| Formula | Symmetry | Method | Calculated density [g/cm^3] | E_compound − E_competing phases [meV/atom] | E_coh [eV per atom] |
|---|---|---|---|---|---|
| RbB₂F₇ | P4̄2₁m, tetragonal | r²SCAN+rVV10 | 2.96 | 3 | 5.14 |